Computed values

When the reaction Ru(C6H6)* → Ru(cyclo[CCHCHCHCHCH])* + H* on Ru(10-15) is calculated with rev-vdW-DF2 (remark: the barrier may be too low, as DFT didn't follow the whole path), the r(C···H) of the scissile bond in the transition structure is 1.55 Å, the magnitude of the TS imaginary frequency with the slab atoms held fixed is 860 1/cm, the net Bader charge on the adsorbate in the activated complex is -0.49 e and the ZPVE correction to the forward barrier height is -0.18 eV.